WC-type zirconium monotelluride, T = 300 K | r²SCAN (remark: metallic, and in good metals electrons carry most of the heat; the lattice part leaves out scattering by electrons, so may be too high) | lattice thermal conductivity along the a axis: 19 W m⁻¹ K⁻¹ | lattice thermal conductivity along the b axis: 19 W m⁻¹ K⁻¹ | LTC along the c-axis: 37 W m⁻¹ K⁻¹
Ca4MgSi2N6 (Fddd), at 300 K | r²SCAN | κ_lat: 3.6 W m⁻¹ K⁻¹ | isotope-pure lattice thermal conductivity (LTC): 3.7 W m⁻¹ K⁻¹ | lattice thermal conductivity of a polycrystal with 100 nm grains: 3.2 W m⁻¹ K⁻¹ | lattice thermal diffusivity αL: 1.6 mm²/s | ρc_v: 2.23 MJ/(m³ K) | heat-capacity-weighted anharmonic linewidth-to-frequency ratio in percent: 2.3
Zn3MnS4 (P3m1), T = 600 K | r²SCAN | lattice thermal conductivity along the a axis: 8.9 W m⁻¹ K⁻¹ | lattice thermal conductivity along the b axis: 8.9 W m⁻¹ K⁻¹ | LTC along the c-axis: 7.6 W m⁻¹ K⁻¹
CdIn4As4Se (R3m), at 600 K | r2SCAN+rVV10 | lattice thermal conductivity along the a axis: 4.3 W m⁻¹ K⁻¹ | lattice thermal conductivity along the b axis: 4.3 W m⁻¹ K⁻¹ | LTC along the c-axis: 3.5 W m⁻¹ K⁻¹
La6Al2GeS14 (P3), at 300 K | r²SCAN | lattice thermal conductivity along the a axis: 1.5 W m⁻¹ K⁻¹ | lattice thermal conductivity along the b axis: 1.5 W m⁻¹ K⁻¹ | LTC along the c-axis: 1.6 W m⁻¹ K⁻¹
BiInTe (Pnma), T = 300 K | r2SCAN+rVV10 | κ_lat: 2.4 W m⁻¹ K⁻¹ | isotope-pure lattice thermal conductivity (LTC): 2.4 W m⁻¹ K⁻¹ | lattice thermal conductivity of a polycrystal with 100 nm grains: 1.5 W m⁻¹ K⁻¹ | lattice thermal diffusivity αL: 2.1 mm²/s | ρc_v: 1.17 MJ/(m³ K) | heat-capacity-weighted anharmonic linewidth-to-frequency ratio in percent: 1.0
PtAsS4 (C2/m), T = 600 K | r2SCAN+rVV10 (remark: metallic, and in good metals electrons carry most of the heat; the lattice part leaves out scattering by electrons, so may be too high) | lattice thermal conductivity along the a axis: 0.75 W m⁻¹ K⁻¹ | lattice thermal conductivity along the b axis: 4.3 W m⁻¹ K⁻¹ | LTC along the c-axis: 5.7 W m⁻¹ K⁻¹
NaLiSe (Pnma), T = 300 K | r²SCAN | κ_lat: 3.2 W m⁻¹ K⁻¹ | isotope-pure lattice thermal conductivity (LTC): 3.3 W m⁻¹ K⁻¹ | lattice thermal conductivity of a polycrystal with 100 nm grains: 2.6 W m⁻¹ K⁻¹ | lattice thermal diffusivity αL: 1.6 mm²/s | ρc_v: 1.95 MJ/(m³ K) | heat-capacity-weighted anharmonic linewidth-to-frequency ratio in percent: 2.3
ZnPtF6 (R-3), T = 300 K | r²SCAN | lattice thermal conductivity along the a axis: 6.0 W m⁻¹ K⁻¹ | lattice thermal conductivity along the b axis: 6.0 W m⁻¹ K⁻¹ | LTC along the c-axis: 8.6 W m⁻¹ K⁻¹
Cu3NbSe2S2 (Cmm2), at 300 K | r²SCAN | lattice thermal conductivity along the a axis: 5.4 W m⁻¹ K⁻¹ | lattice thermal conductivity along the b axis: 5.0 W m⁻¹ K⁻¹ | LTC along the c-axis: 5.3 W m⁻¹ K⁻¹
Cs2NaScP2 (Ibam), T = 600 K | r2SCAN+rVV10 | lattice thermal conductivity along the a axis: 0.85 W m⁻¹ K⁻¹ | lattice thermal conductivity along the b axis: 0.47 W m⁻¹ K⁻¹ | LTC along the c-axis: 1.3 W m⁻¹ K⁻¹
CuNi2TeO6 (P1), T = 300 K | r2SCAN+U | κ_lat: 8.4 W m⁻¹ K⁻¹ | isotope-pure lattice thermal conductivity (LTC): 8.4 W m⁻¹ K⁻¹ | lattice thermal conductivity of a polycrystal with 100 nm grains: 5.0 W m⁻¹ K⁻¹ | lattice thermal diffusivity αL: 2.8 mm²/s | ρc_v: 3.00 MJ/(m³ K) | heat-capacity-weighted anharmonic linewidth-to-frequency ratio in percent: 1.7
EuBi2O4I (P4/mmm), T = 300 K | r²SCAN | κ_lat: 6.5 W m⁻¹ K⁻¹ | isotope-pure lattice thermal conductivity (LTC): 6.5 W m⁻¹ K⁻¹ | lattice thermal conductivity of a polycrystal with 100 nm grains: 4.9 W m⁻¹ K⁻¹ | lattice thermal diffusivity αL: 3.4 mm²/s | ρc_v: 1.91 MJ/(m³ K) | heat-capacity-weighted anharmonic linewidth-to-frequency ratio in percent: 2.5
RbAgThSe3 (Cmcm), T = 300 K | r2SCAN+rVV10 | κ_lat: 1.6 W m⁻¹ K⁻¹ | isotope-pure lattice thermal conductivity (LTC): 1.6 W m⁻¹ K⁻¹ | lattice thermal conductivity of a polycrystal with 100 nm grains: 1.2 W m⁻¹ K⁻¹ | lattice thermal diffusivity αL: 1.1 mm²/s | ρc_v: 1.37 MJ/(m³ K) | heat-capacity-weighted anharmonic linewidth-to-frequency ratio in percent: 2.3
MgMnTi2O6 (R3), T = 300 K | r2SCAN+U | lattice thermal conductivity along the a axis: 8.6 W m⁻¹ K⁻¹ | lattice thermal conductivity along the b axis: 8.6 W m⁻¹ K⁻¹ | LTC along the c-axis: 7.6 W m⁻¹ K⁻¹
Sr5V3O12(O2) (P63/m), T = 300 K | r²SCAN | lattice thermal conductivity along the a axis: 0.90 W m⁻¹ K⁻¹ | lattice thermal conductivity along the b axis: 0.90 W m⁻¹ K⁻¹ | LTC along the c-axis: 1.6 W m⁻¹ K⁻¹
NiSb2F12 (P-1), at 300 K | r2SCAN+U+rVV10 | κ_lat: 1.9 W m⁻¹ K⁻¹ | isotope-pure lattice thermal conductivity (LTC): 1.9 W m⁻¹ K⁻¹ | lattice thermal conductivity of a polycrystal with 100 nm grains: 1.6 W m⁻¹ K⁻¹ | lattice thermal diffusivity αL: 0.71 mm²/s | ρc_v: 2.65 MJ/(m³ K) | heat-capacity-weighted anharmonic linewidth-to-frequency ratio in percent: 2.8
SrAgBiSe3 (P21/m), at 300 K | r2SCAN+rVV10 | lattice thermal conductivity along the a axis: 0.70 W m⁻¹ K⁻¹ | lattice thermal conductivity along the b axis: 1.1 W m⁻¹ K⁻¹ | LTC along the c-axis: 0.78 W m⁻¹ K⁻¹
theta-tantalum nitride (P-6m2), T = 600 K | r²SCAN (remark: metallic, and in good metals electrons carry most of the heat; the lattice part leaves out scattering by electrons, so may be too high) | lattice thermal conductivity along the a axis: 320 W m⁻¹ K⁻¹ | lattice thermal conductivity along the b axis: 320 W m⁻¹ K⁻¹ | LTC along the c-axis: 270 W m⁻¹ K⁻¹
SbO2F (C2/c), T = 600 K | r²SCAN | lattice thermal conductivity along the a axis: 8.4 W m⁻¹ K⁻¹ | lattice thermal conductivity along the b axis: 8.1 W m⁻¹ K⁻¹ | LTC along the c-axis: 12 W m⁻¹ K⁻¹
CrB-type YGe, T = 600 K | r²SCAN (remark: metallic, and in good metals electrons carry most of the heat; by r2SCAN, their part is 26 W/(m K) at 300 K; the lattice part leaves out scattering by electrons, so may be too high) | lattice thermal conductivity along the a axis: 8.5 W m⁻¹ K⁻¹ | lattice thermal conductivity along the b axis: 4.2 W m⁻¹ K⁻¹ | LTC along the c-axis: 7.9 W m⁻¹ K⁻¹
BaP15 (P-1), T = 600 K | r2SCAN+rVV10 (remark: metallic, and in good metals electrons carry most of the heat; the lattice part leaves out scattering by electrons, so may be too high) | κ_lat: 1.6 W m⁻¹ K⁻¹ | isotope-pure lattice thermal conductivity (LTC): 1.6 W m⁻¹ K⁻¹ | lattice thermal conductivity of a polycrystal with 100 nm grains: 1.3 W m⁻¹ K⁻¹ | lattice thermal diffusivity αL: 0.89 mm²/s | ρc_v: 1.79 MJ/(m³ K) | heat-capacity-weighted anharmonic linewidth-to-frequency ratio in percent: 3.6
GaSiAsSe (P3m1), at 600 K | r2SCAN+rVV10 | lattice thermal conductivity along the a axis: 17 W m⁻¹ K⁻¹ | lattice thermal conductivity along the b axis: 17 W m⁻¹ K⁻¹ | LTC along the c-axis: 1.1 W m⁻¹ K⁻¹
Sn4SeS3 (Pm), T = 300 K | r2SCAN+rVV10 | κ_lat: 1.9 W m⁻¹ K⁻¹ | isotope-pure lattice thermal conductivity (LTC): 2.0 W m⁻¹ K⁻¹ | lattice thermal conductivity of a polycrystal with 100 nm grains: 1.5 W m⁻¹ K⁻¹ | lattice thermal diffusivity αL: 1.2 mm²/s | ρc_v: 1.57 MJ/(m³ K) | heat-capacity-weighted anharmonic linewidth-to-frequency ratio in percent: 2.2